[RPBE//r²SCAN+rVV10] amorphous SiO2 with 4.1 OH per nm², etch step (*O)2Si(OH)2 + HCOOH(g) → (*O)Si(OCHO)(OH)2 + *OH (HCOOH breaking the Si-O back bond; once the site has reacted with 1 H2O), at the Si that starts bonded to O at 1.61, O at 1.63, O at 1.63 and O at 1.63 Å, whose 1.63 Å bond breaks, 1.45 nm² cell (remark: r2SCAN+rVV10 missed its lab check on barriers; one patch of a glass that a learned potential made; one site of one small amorphous model; the surface is metastable, as it has a lower form): activation barrier (from the adsorbed state) = 1.61 eV, transition-state energy (relative to the separated reactants) = 1.38 eV, reverse barrier = 0.98 eV